Computed values

With r²SCAN, we obtain for Li2ZnGeSe4 [Pc] a Bader charge of Se of -0.92 e.